LiCuGa2Se4 (I-4) (+1.5% uniaxial strain along [110], other dimensions held) was studied in r2SCAN meta-GGA, where its lowest zone-center optical phonon frequency (negative if imaginary) equals 68.38 cm⁻¹.

Within r2SCAN+D4, CaMgN4Si2 (I-4) is found to have a lowest zone-center optical phonon frequency (negative if imaginary) of 202.4 cm⁻¹, a one-third of the trace of the high-frequency dielectric tensor of 4.483, a long-wavelength refractive index n_∞ averaged over polarisation directions of 2.117 and a birefringence Δn (n_e − n_o) of 0.023.